- clean (111) surface of copper, surface Cu atom (bonded to 9 Cu, and to B of the adsorbate; 0.1 Å above the adsorbate-free surface's top heavy atom; one of 3 alike) beside reacted BBr3 (split into BBr2 (on Cu) and Br (on Cu)), areal coverage of 1.14 per square nanometer: r2SCAN on r2SCAN+rVV10 geometries (remark: other products may be lower) Cu Bader charge (ground state) 0.10 e, Bader charge of Cu with the core hole (hole charge included) 0.60 e, spread of initial-state Cu 2p3/2 binding-energy shifts over like sites (maximum minus minimum) 0.40 eV